Formula & Functional & Remark & log10 of the rate constant for desorption in s⁻¹ at 200 °C & log10 of the rate constant for desorption in s⁻¹ at 300 °C & log10 of the rate constant for desorption in s⁻¹ at 400 °C \\
\hline
Al(CH3)ClF adsorbed on Al-terminated D023-ZrAl3(110) & detailed balance with unit sticking on r2SCAN+rVV10//rev-vdW-DF2 & the same calculation in rev-vdW-DF2 missed its lab check on binding energies & -5.1 & -1.2 & 1.5 \\
CH3C(CH2)OH adsorbed on Al/Cu-terminated η2-CuAl(001) (axes b < c < a) & detailed balance with unit sticking on rev-vdW-DF2 & this method missed its lab check on binding energies & 0.3 & 3.4 & 5.6 \\